α-quartz SiO2(0001) with a geminal silanol surface concentration of 9.7 × 10¹⁴ cm⁻², surface O atom (bonded to H and Si, and to Al of the adsorbate; donating an H bond to O; level with the adsorbate-free surface's top heavy atom) beside intact adsorbed AlMe2(OiPr), surface coverage 0.70 nm⁻²
functional: r²SCAN+rVV10
bond length O-H: 1.01 Å
bond length O-Si: 1.65 Å
bond length O-Al (to the adsorbate): 1.95 Å
hydrogen-bond length from H to its acceptor (donated to O): 1.61 Å